Simulation summary

Nb2VGe2 (P4/mbm) by r²SCAN -> plasma frequency 2.89 eV, rms Fermi velocity 3.60 ×10⁵ m/s, resistivity times mean free path 22.5 ×10⁻¹⁶ Ω m², lowest plasma frequency 2.81 eV, highest plasma frequency 3.04 eV, resistivity times mean free path along best axis 19.3 ×10⁻¹⁶ Ω m²
SmNiB4 (I4/mmm) by r²SCAN -> plasma frequency 2.79 eV, rms Fermi velocity 3.21 ×10⁵ m/s, resistivity times mean free path 22.6 ×10⁻¹⁶ Ω m², lowest plasma frequency 2.79 eV, highest plasma frequency 2.80 eV, resistivity times mean free path along best axis 22.0 ×10⁻¹⁶ Ω m²
HfTi3N4 (Cmmm) by r²SCAN -> plasma frequency 6.80 eV, rms Fermi velocity 6.61 ×10⁵ m/s, resistivity times mean free path 7.30 ×10⁻¹⁶ Ω m², lowest plasma frequency 6.61 eV, highest plasma frequency 6.95 eV, resistivity times mean free path along best axis 7.10 ×10⁻¹⁶ Ω m²
Ca2RhO4 (I4_1/acd) by r²SCAN -> plasma frequency 2.15 eV, rms Fermi velocity 2.19 ×10⁵ m/s, resistivity times mean free path 26.9 ×10⁻¹⁶ Ω m², lowest plasma frequency 0.17 eV, highest plasma frequency 2.63 eV, resistivity times mean free path along best axis 18.0 ×10⁻¹⁶ Ω m²
Ti6Ga3Al (P2_1/m) by r²SCAN -> plasma frequency 1.39 eV, rms Fermi velocity 1.57 ×10⁵ m/s, resistivity times mean free path 43.2 ×10⁻¹⁶ Ω m², lowest plasma frequency 1.28 eV, highest plasma frequency 1.47 eV, resistivity times mean free path along best axis 39.1 ×10⁻¹⁶ Ω m²
Nb4AuGaC2 (P-6m2) by r²SCAN -> plasma frequency 3.78 eV, rms Fermi velocity 4.81 ×10⁵ m/s, resistivity times mean free path 17.4 ×10⁻¹⁶ Ω m², lowest plasma frequency 1.72 eV, highest plasma frequency 4.47 eV, resistivity times mean free path along best axis 12.5 ×10⁻¹⁶ Ω m²
Fe2B3 (P6_3/mmc) by r²SCAN -> plasma frequency 3.24 eV, rms Fermi velocity 3.45 ×10⁵ m/s, resistivity times mean free path 17.3 ×10⁻¹⁶ Ω m², lowest plasma frequency 2.82 eV, highest plasma frequency 3.43 eV, resistivity times mean free path along best axis 15.0 ×10⁻¹⁶ Ω m²
Y4GaGeN (Cmcm) by r²SCAN -> plasma frequency 1.34 eV, rms Fermi velocity 3.80 ×10⁵ m/s, resistivity times mean free path 115 ×10⁻¹⁶ Ω m², lowest plasma frequency 1.13 eV, highest plasma frequency 1.67 eV, resistivity times mean free path along best axis 83.9 ×10⁻¹⁶ Ω m²
AgZn2Ga8 (C2/m) by r²SCAN -> plasma frequency 5.94 eV, rms Fermi velocity 9.44 ×10⁵ m/s, resistivity times mean free path 14.1 ×10⁻¹⁶ Ω m², lowest plasma frequency 4.92 eV, highest plasma frequency 7.18 eV, resistivity times mean free path along best axis 9.89 ×10⁻¹⁶ Ω m²
Ca2RhPdSn4 (Amm2) by r²SCAN -> plasma frequency 4.52 eV, rms Fermi velocity 6.94 ×10⁵ m/s, resistivity times mean free path 17.3 ×10⁻¹⁶ Ω m², lowest plasma frequency 4.06 eV, highest plasma frequency 4.89 eV, resistivity times mean free path along best axis 14.4 ×10⁻¹⁶ Ω m²
ZrBeGe (P63/mmc) by r²SCAN -> plasma frequency 2.42 eV, rms Fermi velocity 5.33 ×10⁵ m/s, resistivity times mean free path 48.4 ×10⁻¹⁶ Ω m², lowest plasma frequency 2.41 eV, highest plasma frequency 2.42 eV, resistivity times mean free path along best axis 47.0 ×10⁻¹⁶ Ω m²
AcRh2Al5 (Immm) by r²SCAN -> plasma frequency 4.79 eV, rms Fermi velocity 6.52 ×10⁵ m/s, resistivity times mean free path 14.7 ×10⁻¹⁶ Ω m², lowest plasma frequency 3.53 eV, highest plasma frequency 5.55 eV, resistivity times mean free path along best axis 10.9 ×10⁻¹⁶ Ω m²